Q: What does DFT-HSE06 give for SnPbCd2Br4I4 (P-1) (+2.25% (100) biaxial strain)?
A: The mean electron mass is 0.37 m_e.

Task: estimate the r2SCAN-L result for WIrCoCu (F-43m).
Answer: density of states within about 0.2 eV of the Fermi level 0.511 states/eV per atom, mean Fermi velocity 3.033 10⁵ m/s, spin polarisation near the Fermi level 75.37 % and largest spin moment on one atom 1.123 μB

Task: estimate the MACE-MPA-0 (machine-learned potential) result for LaPtAlGe (Cmcm) (+2% axial strain in the [010] direction).
Answer: volume 21.4 Å³/atom

Q: What does r2SCAN+D3(BJ) give for C10H12Br2CuN4O2 (P-1) (at 4 gigapascals)?
A: The net moment is 0.03 μB/atom.

Q: What does HISS give for Ta5Hf4Ni (P4/mmm)?
A: The volume is 19.2 Å³/atom.

Task: estimate the SevenNet-l3i5 (machine-learned potential) result for ordered PbS0.6Se0.2Te0.2 (R3m).
Answer: lowest optical phonon at the zone centre (negative if imaginary) 13.76 cm⁻¹

Task: estimate the DFT-r2SCAN result for Ba2NbSnO6 (P4/mmm).
Answer: density 6.856 g/cm³, mean distance to the nearest neighbour 2.228 Å, lattice constant a 5.851 Å, lattice constant c 4.120 Å and mean distance from the Sn site to its 6 nearest neighbours 2.076 Å

Q: What does PBEsol+DMFT give for NbW7 (P4/mmm)?
A: The largest lasting moment of a d shell in the paramagnet is 0.029 μB, the largest instantaneous moment of a d shell is 1.692 μB and the mass enhancement of the quasiparticles is 1.009.

Task: estimate the HSE06+D3(BJ) result for SeTe (C2/m) (-1% (001) biaxial strain).
Answer: density of states within about 0.2 eV of the Fermi level 0.209 states/eV per atom and mean Fermi velocity 9.481 10⁵ m/s

In the lab, unstrained BaMoO4 (I41/a) shows a density of 4.975 g/cm³ (298 K). In the lab, unstrained BaMoO4 (scheelite, I41/a) shows a = 5.62, c = 12.82 Å (X-ray diffraction).
Task: estimate the DFT-HSE06 result for scheelite-type BaMoO4 (I41/a) (+1.5% (001) biaxial strain).
Answer: lattice constant a 5.707 Å, lattice constant c 12.59 Å, density 4.814 g/cm³, mean distance to the nearest neighbour 1.928 Å, shortest distance from O to its first shell of neighbours 1.763 Å and longest distance from O to its first shell of neighbours 1.763 Å

Q: What does DFT-r2SCAN give for ε-TaN (P-62m) (+1% axial strain in the [1-100] direction)?
A: The energy relative to the unstrained cell is 1.539 meV/atom and the uniaxial stress, positive in tension is 4.507 GPa.

Task: estimate the DFT-PBEsol result for CuCPS (R3m).
Answer: mean electron mass 0.66 m_e

Task: estimate the vdW-DF-C09 result for Ru2AgCu5 (P3m1) (remark: doubtful: the average over energy may be far from the value at the Fermi level itself, and can even change the other way).
Answer: density of states within about 0.2 eV of the Fermi level 0.811 states/eV per atom

Task: estimate the DFT-PBEsol result for BeCdSi2As4 (I-4).
Answer: hole mass (harmonic mean over directions) 0.192 m_e, shear modulus (Hill average) 42.48 GPa, Young's modulus (Hill average) 106.9 GPa, elastic constant C11 113.6 GPa and elastic constant C12 52.51 GPa

Q: What does DFT-PBEsol give for FeCo2Pt5 (Cmmm)?
A: The volume is 13.6 Å³/atom.

Task: estimate the TPSSh result for ordered ZrSnS2.5Se1.5 (P3m1) (at 2 gigapascals).
Answer: theoretical band gap 1.04 eV

Task: estimate the HSE06+D3(BJ) result for C4HN5 (P21/c) (+1.6% (010) biaxial strain).
Answer: theoretical band gap 5.24 eV

Q: What does DFT-r2SCAN give for Ca5Pt4 (C2/m) (+1.5% (001) biaxial strain)?
A: The longest distance from Ca to its first shell of neighbours is 3.271 Å and the strain normal to the (001) plane is -1.726 %.

Task: estimate the optB86b-vdW result for CsPbBr3 (P4/mbm).
Answer: mean electron mass 0.24 m_e

Q: What does DFT-PBEsol give for EuCu2Si2 (I4/mmm) (at 8 gigapascals)?
A: The volume is 14.9 Å³/atom.

Q: What does DFT-PBEsol give for Cr4MgGa (P4/nmm) (remark: not the ground state; doubtful)?
A: The energy of formation is 0.15 eV/atom.

Q: What does DFT-HSE06 give for HgSc2Zr (P4/mmm)?
A: The density of states within about 0.2 eV of the Fermi level is 0.564 states/eV per atom and the mean Fermi velocity is 3.826 10⁵ m/s.

Q: What does r2SCAN+D3(BJ) give for C7H3IN4 (P21) (at 1.5 gigapascals) (remark: doubtful)?
A: The mean electron mass is 4.53 m_e.

Q: What does DFT-HSE06 give for Y4SnSbS2 (P2/m) (-2.4% biaxial strain in (010), no Poisson relaxation)?
A: The theoretical band gap is 0.00 eV.

Q: What does mBEEF give for MoSnTe4 (Cmc21)?
A: The net moment is 0.19 μB/atom.

Q: What does DFT-HSE06 give for Sr2BiSbO6 (R-3)?
A: The theoretical smallest direct gap is 4.081 eV and the median energy of the optical transitions is 9.025 eV.

Task: estimate the rMS-RPBEl result for Fe3Al5 (P4/mmm).
Answer: volume 12.5 Å³/atom

Q: What does DFT-PBEsol give for Cr7Pb (I4/mmm) (remark: doubtful)?
A: The density of states within about 0.2 eV of the Fermi level is 0.473 states/eV per atom, the spin polarisation near the Fermi level is -54.39 %, the shear modulus (Hill average) is 96.83 GPa, the Young's modulus (Hill average) is 242.6 GPa, the elastic constant C11 is 278.9 GPa and the elastic constant C12 is 114.7 GPa.

Q: What does HSE06+BSE give for SnFBr (P21/m)?
A: The refractive index at 589 nm with excitons is 2.814.

Task: estimate the PET-OMat-S (machine-learned potential) result for RhAl5 (P4/mmm).
Answer: elastic constant C44 22.95 GPa, Poisson's ratio (Hill average) 0.332, longitudinal speed of sound in a polycrystal 5.769 km/s, transverse speed of sound in a polycrystal 2.894 km/s and elastic Debye temperature 386.6 K

Task: estimate the MACE-MPA-0 (machine-learned potential) result for MoCo2IrSi5 (Cm) (remark: without LO-TO splitting).
Answer: top optical phonon 365 cm-1

Q: What does PET-MAD-S 1.6 (machine-learned potential) give for ZrTaSiSn (P3m1)?
A: The elastic constant C44 is 124.5 GPa, the Poisson's ratio (Hill average) is 0.308, the longitudinal speed of sound in a polycrystal is 4.747 km/s, the transverse speed of sound in a polycrystal is 2.501 km/s and the elastic Debye temperature is 304.4 K.